Calculations on the etch step (*O)2SiF2 + HF(g) + NH3(g) → (*O)SiF3 + *OH + NH3(g) (HF breaking the Si-O back bond, with NH3 as the proton's relay) on low-quartz SiO$_2$ (0001) surface capped with F at 9.7 atoms per nm² (periodic slab with a lateral area of 1.44 nm²) with HSE06-D3(BJ)//r2SCAN+rVV10 (remark: not checked against measurements) yield a ΣE(isolated products) − ΣE(isolated reactants) of 0.04 eV, a ΔE on going from isolated reactants to isolated products at the preferred site among those tested of -0.28 eV and a reaction energy from separated reactants to adsorbed products of -0.65 eV.